r²SCAN+rVV10 gives Ba<sub>2</sub>VBr<sub>6</sub> (P2<sub>1</sub>/c) a V/N of 31.4 Å3/atom.

DFT-r2SCAN gives Ba<sub>4</sub>GaSn<sub>3</sub> (Pmm2) a D<sub>calc</sub> of 5.18 g/cc, a ΔE vs. competing phases of 32 meV per atom, an atomization energy per atom of 3.35 eV atom⁻¹ and a density of states at the Fermi energy of 0.39 per eV per atom.

r²SCAN+rVV10 predicts that tetragonal HoCu2Ge2 (I4/mmm) has a D<sub>calc</sub> of 8.93 g/cc, a ΔE vs. competing phases of -36 meV per atom and a density of states at the Fermi energy of 0.21 per eV per atom.

r²SCAN+rVV10 gives the (001) surface of HgIn4Te3 (C2/m) (remark: perhaps lowered by a distortion) a surface energy of 0.29 J/m².

DFT-r2SCAN predicts that Y<sub>2</sub>Fe<sub>2</sub>Si<sub>2</sub>B (C2/m) has a net spin moment of 0.00 μB/atom.

AMSET in r²SCAN predicts that RbAgO<sub>2</sub> (Cmcm) (temperature: 300, carriers: electrons, doping: 19) has a μ<sub>n</sub> at 300 K from AMSET of 3 cm² V⁻¹ s⁻¹, a Seebeck coefficient calculated with AMSET at 300 K and an electron concentration of 10¹⁹ cm⁻³ of -435 μV/K and a peak n-type thermoelectric power factor S²σ at 300 K from AMSET of 8.2 μW/(cm K²).

DFT-HSE06 gives CsGdSe<sub>4</sub> (P4/nbm) a birefringence at 193 nm from the HSE06 band structure of 0.551 and an index of refraction at λ = 193 nm (HSE06) of 2.09.

RPBE predicts that the (110) surface of LiCu<sub>2</sub>Si (Fm-3m) has a DFT (RPBE) adsorption energy for H* of -0.39 eV.

Ziman's formula (on r²SCAN's electron-phonon coupling, with PBEsol's spin-orbit correction) gives AuSb<sub>3</sub> (R-3m) a temperature coefficient of the phonon-limited resistivity at 300 K (r2SCAN, with any spin-orbit correction) of 0.340 % per K.

DFT-r2SCAN gives monoclinic Pb2MgUO6 (P2_1/c) a D<sub>calc</sub> of 9.09 g/cc and an atomization energy per atom of 5.40 eV atom⁻¹.

HSE06, on the structure from r²SCAN+U, of the electrons alone, at long wavelengths predicts that trirutile Cr<sub>2</sub>WO<sub>6</sub> has an index of refraction (n) of 2.374 and a refractive index anisotropy (Δn) of 0.141.

DFT-r2SCAN gives the (013) surface of Pd<sub>2</sub>Zn (Pnma) a surface energy of 1.47 J/m².

r²SCAN with the gap of HSE06, with independent particles predicts that CaTi2SnO6 (Amm2) has a maximum principal long-wavelength index of refraction of 2.20 and an effective single-oscillator energy of 7.5 eV.

HSEsol gives hexagonal barium nickel oxide (BaNiO3) (P63cm) a net spin moment of 0.00 μB/atom.

r²SCANh predicts that MgHg<sub>2</sub>O<sub>3</sub> (Cmc2<sub>1</sub>) has a computed VBM–CBM gap of 0.63 eV.

r²SCAN+rVV10 gives RbLiHgTe<sub>2</sub> (I-4m2) a V/N of 31.6 Å3/atom.